DFT results

r²SCAN predicts that interstitial C near the SiO2/4H-SiC interfaces on both polar faces (model 3) (1.9 Å into the 4H-SiC from interface 1, the Si face, (0001), of 4H-SiC against SiO2, bonded to 1 C + 2 Si at charge +2, bonded to 4 Si at charge -2, Fermi level at the VBM of 4H-SiC, against graphite) (remark: one site in one model; its depth differs with its charge; not checked against measurements) has a defect formation energy E_f for q = +2 of 4.44 eV and a defect formation energy E_f for q = +1 of 4.73 eV.
PBE0-D3(BJ)/SMD//B3LYP-D4 gives the aqueous cleavage of the Ti-O bond of Ti(OH)F2-OTi(OH)3 (a cluster model of TiO2) by HF (3 further explicit waters, etchant at 1 mol/L, a path on which the metal first binds the new group) (remark: this method missed its lab check; includes the metal's uptake of water; the metal may hold too few waters; forms with a further bridge, which can be much lower, were left out) a free energy of the pre-reaction complex with respect to the isolated reactants at 25 °C of -7.6 kJ mol⁻¹, a Gibbs free energy difference ΔG at 25 °C of transition state 1 (Ti-F formation accompanied by H transfer) with respect to the sum of the isolated reactants of 23.9 kJ mol⁻¹, a free energy at 25 °C of the intermediate with the bond unbroken and a new non-aqua ligand on the metal centre, relative to the isolated reactants of -38.7 kJ mol⁻¹ and a G(product complex) − G(separated reactants) at 25 °C of -14.1 kJ mol⁻¹.
r2SCAN+rVV10//rev-vdW-DF2 predicts that H2* → 2 H* on aluminum/nickel-terminated NiAl(110) precovered with 14.9 hydrogen atoms per square nanometre (lateral cell area: 0.94 nm²) (remark: the same calculation in rev-vdW-DF2 missed its lab check on clean surfaces' barriers; DFT didn't follow the whole path; it binds differently on the clean surface) has a transition-state destabilisation relative to the clean surface, both energies referenced to the gas (positive = less stable) of 0.30 eV.
HISS predicts that interstitial Si near the interface of SiO2 on Si(001) (model 3) (4.2 Å into the amorphous SiO2 from interface 1, bonded to 4 O at charge +2, bonded to 3 O + 1 Si at charge 0) (remark: one site in one model; shallow levels aren't counted; the defect moves or rebonds away from this site) has a thermodynamically stable charge state with the Fermi level at the Si valence band maximum of 1 e and a stable charge state with the Fermi level at the conduction band minimum of Si of 0.00 e.
RPBE on r2SCAN geometries predicts that beryllium impurity atoms dissolved in cubic ScAl (Pm-3m) (chemical potentials bounded by the elemental phases or spontaneous vacancy formation, competing compounds not considered) (remark: the same calculation in r2SCAN missed its lab check; may not be converged with the cell's size; this route is in doubt) has an equilibrium activation energy for diffusion by the Sc vacancy mechanism, relative to its most stable site (Sc-rich limit) of 3.96 eV and an activation energy for Sc-vacancy-mediated diffusion at equilibrium under Al-rich conditions, referenced to the most stable site of 1.44 eV.
harmonic transition-state theory on rev-vdW-DF2 predicts that the reaction Si3H8* → SiH3SiH2SiH2* + H* on Ru/Si-terminated CsCl-type RuSi(110) precovered with 3.1 PF3 per nm² (0.97 nm² cell) (remark: this method missed its lab check on clean surfaces' barriers; an adsorbate has partly split) has a log10 of the backward rate constant in site⁻¹ s⁻¹ at 300 °C and unit coverages of 10.1.
r2SCAN+rVV10 predicts that the band of the bend of OH bonded to Al and Hf (mixed with the Al-C stretch of CH2 bonded to Al and C; the lower in wavenumber of 2 such; one mode per cell) at the reacting site after the step O-H* + AlEt3 → O-AlEt2* + C2H6 on hydroxylated m-HfO2(-111) (2.3 terminal OH and 2.3 μ-OH per nm²) (A_cell = 1.3 nm²) (remark: such values missed their lab check in r2SCAN+rVV10; the product may have lower forms) has a vibrational frequency in the harmonic approximation of 590 cm^-1.
PBEsol on HSE06 geometries predicts that a Si–F defect pair (Si_C–F_i) in 4H-SiC (P63mc) (4H polytype, charge 0, spin 1/2, on the hexagonal site of C, about Cs symmetry, nucleus: Si with 1 F at 1.90 Å and 4 Si at 2.18 to 2.24 Å, part of the defect and with the most spin) (remark: this charge is never the stable one) has a net unpaired spin inside the atomic Voronoi polyhedron of 0.212 electrons.
HSE06 on r2SCAN geometries predicts that ordered P-for-Ge substitution (1 per 16 Ge sites) in Ge (Fd-3m) (electrically neutral R3m cell of Ge15P, tensile test along [111], fully relaxed apart from the imposed strain) (remark: on a coarse k-mesh that may miss the band edges) has an E_g at the highest stress reached in r2SCAN (highest filled to lowest empty state, 0 if the impurity supplies carriers) of 0.00 eV.
HSE06 on r2SCAN geometries predicts that a Zn atom (bonded to 3 O; to 4 O without the defect; 2.65 Å from the defect) at an O vacancy holding two H (charge 0; as two H on metals; the missing O was bonded to 2 In and 1 Zn; nearest metals Zn at 2.0 Å, In at 2.1 Å, Zn at 2.9 Å, In at 3.1 Å and Zn at 3.4 Å) in a-In–Ga–Zn–O with cation ratio In:Ga:Zn = 2:1:2 (remark: such values missed their lab check; a learned potential made the glass; includes a lasting rearrangement of the glass) has a ⁶⁷Zn C_Q of 47.6 MHz.
r2SCAN with semicore states predicts that an O atom (bonded to 2 In and 1 Zn at 1.94 to 2.17 Å) in amorphous In-Zn oxide (In:Zn = 1:5) (defect-free, quenched sample 5) (remark: such values missed their lab check; a learned potential made the glass) has a ¹⁷O quadrupole coupling constant (C_Q) of 3.79 MHz.
r2SCAN ΔSCF on r2SCAN+rVV10 geometries predicts that a surface Al atom (bonded to 4 O; 2.4 Å below the adsorbate-free surface's top heavy atom) beside intact adsorbed BCl3 on clean amorphous Al2O3 surface (surface coverage 0.90 nm⁻²) (remark: its lab check passed, but had no case like this; one small patch, and a learned potential made the glass; at best metastable, as a reacted form is lower; a bond of the surface opens) has an Al 2p3/2 binding energy shift relative to the substrate peak of 0.21 eV, an initial-state part of BE(Al 2p3/2) − BE(substrate Al 2p3/2) of 0.13 eV and a screening component of the substrate-referenced aluminum 2p3/2 binding-energy shift of 0.08 eV.